Simulation summary

* Mg2HfTiO6 in R3, no. 146: HSE E_form -3.17 eV per atom
* TiV2RuN2 in Imm2, no. 44: GGA-PBEsol atomic volume 10.8 A^3/atom